First-principles data

Na6NHBr2 (Fm-3m) / r2SCAN / formation energy: -0.65 eV/atom
Ba2H3I (P-3m1, No. 164) / r2SCAN / formation energy: -1.06 eV/atom
RbAuC4 (Fmmm) / r2SCAN+rVV10 / formation energy: -0.11 eV/atom
Li2BeSe2 (P-4m2, No. 115) / r2SCAN+rVV10 / formation energy: -1.12 eV/atom
GdCoOsH6 (R3m, No. 160) / r2SCAN / formation energy: -0.27 eV/atom
LaTh4Ni4 (Immm, No. 71) / r2SCAN / formation energy: -0.32 eV/atom
Yb3Tl2H2 (I4/mmm, No. 139) / r2SCAN / formation energy: -0.64 eV/atom
rubidium disulfide (P-62m, No. 189) / r2SCAN+rVV10 / formation energy: -1.10 eV/atom
ZrMnGe (Pnma) / r2SCAN / formation energy: -0.71 eV/atom
Mg11Hg4In3 (Fm-3m, No. 225) / r2SCAN / formation energy: -0.09 eV/atom
Sr2Be2AsP3 (Imm2, No. 44) / r2SCAN / formation energy: -0.84 eV/atom
Li2MgH4 (I4/mmm) / r2SCAN+rVV10 / formation energy: -0.26 eV/atom
Hg3Sb2S6 (C2/m, No. 12) / r2SCAN+rVV10 / formation energy: -0.21 eV/atom
Li2Mo3Ir15 (Cmmm, No. 65) / r2SCAN / formation energy: -0.28 eV/atom
Rb3Ta3O6(BO3)2 (P-62m, No. 189) / r2SCAN / formation energy: -2.85 eV/atom
Li2GeTeO6 (R3, No. 146) / HSE06 / formation energy: -1.62 eV/atom
SrSn2Cl6 (P-62m, No. 189) / r2SCAN+rVV10 / formation energy: -1.75 eV/atom
BaLaBi (I4/mmm, No. 139) / r2SCAN+rVV10 / formation energy: -0.96 eV/atom
Ba3GeO (Pm-3m, No. 221) / r2SCAN / formation energy: -1.48 eV/atom
Li2CdSiTe4 (I-4, No. 82) / r2SCAN / formation energy: -0.64 eV/atom
Heusler Co2FeIn / r2SCAN / formation energy: 0.04 eV/atom
silver pertechnetate (Pmn21, No. 31) / PBEsol / formation energy: -1.09 eV/atom
Se6Br2 (C2, No. 5) / r2SCAN+rVV10 / formation energy: -0.02 eV/atom
Li2MgPb3 (P4/mmm, No. 123) / PBEsol / formation energy: -0.23 eV/atom